First-principles data

formula; symmetry; system; functional; remark; formation energy with Fermi level in mid gap [eV]
monoclinic silver(I) carbonate; -; sodium at the silver position (NaAg), equilibrated with the crystal's decomposition phases; r2SCAN with HSE06 band edges; -; 0.34
Cs3Tb2DyS6; C2/m; Zr on Dy's site, in the growth that favours it most; r2SCAN+rVV10 with HSE06 band edges; further charges may be stable; -0.52